Computed values

Crystal, Space group, Theory, Volume [Å³/atom]
AgCo₄Ni₃, Cm, PBEsol, 11